First-principles data

formula	space group	case	method	remark	result	expt.
Li2AgSn intermetallic	F-43m, No. 216	(110) facet, d_slab = 9.3 Å	DFT-PBE	-	average nearest-neighbor distance ⟨d_NN⟩ 2.747 Å; slab thickness between the outermost nuclei 7.423 Å; shortest interatomic distance d_min 2.722 Å	-
BaAl4 intermetallic	I4/mmm, No. 139	-	WC	doubtful: it includes the strain energy of another functional's geometry	formation energy from the elements -0.31 eV atom⁻¹	formation enthalpy -28 kcal/mol (298 K)
CdI2-type FeBr2	-	2D form, 2-layer	r2SCAN+rVV10	-	N(E) within ~0.2 eV of E_F 0.839 states/eV per atom; degree of spin polarisation around E_F -100 %; largest on-site spin moment 3.579 Bohr magnetons	-
TaNiAl2 intermetallic	I-4m2, No. 119	(100) facet, d_slab = 5.7 Å	DFT-PBE	-	surface energy per unit area 1.95 J m-2	-